monoclinic HfO2(-111) fluorinated to 18.3 F atoms/nm², surface F atom (bonded to 2 Hf; 3.0 Å below the adsorbate-free surface's top heavy atom) beside intact adsorbed ZrCp(NMe2)3, at a coverage of 0.76/nm²; HSE06 ΔSCF on r²SCAN+rVV10 geometries (remark: its lab check passed, but had no case like this; the surface is metastable, as it has a lower form; partly dissociated, with a bond stretched by over 18%; a bond of the surface opens); EB(F 1s) (adsorbate-free surface E_vac = 0, calibrated to one experimental line) 693.39 eV